Task: estimate the r2SCAN+rVV10 shifted to the HSE06 gap result for SrKP [No. 62].
Answer: long-wavelength index of refraction 2.37, ion-clamped dielectric constant 5.64, index of refraction at 589 nm 2.67, birefringence in the long-wavelength limit 0.047, birefringence (λ = 589 nm) 0.112 and direct optical absorption onset E_onset at 1 μm⁻¹ 2.53 eV

Task: estimate the r2SCAN shifted to the HSE06 gap result for BaIn2O4 [P21/m].
Answer: long-wavelength index of refraction 1.93, ion-clamped dielectric constant 3.72, index of refraction at 589 nm 1.97, birefringence in the long-wavelength limit 0.026, birefringence (λ = 589 nm) 0.029 and Abbe coefficient 31

Q: What does r2SCAN shifted to the HSE06 gap give for Sc₂BaF₈ [No. 5]?
A: The long-wavelength index of refraction is 1.50, the ion-clamped dielectric constant is 2.25, the index of refraction at 589 nm is 1.51, the birefringence in the long-wavelength limit is 0.021, the birefringence (λ = 589 nm) is 0.022 and the Abbe coefficient is 85.

Q: What does r2SCAN shifted to the HSE06 gap give for SrCu2GeS4 [Pmn21]?
A: The long-wavelength index of refraction is 2.48, the ion-clamped dielectric constant is 6.16, the index of refraction at 589 nm is 2.68, the birefringence in the long-wavelength limit is 0.068, the birefringence (λ = 589 nm) is 0.088 and the direct optical absorption onset E_onset at 1 μm⁻¹ is 2.58 eV.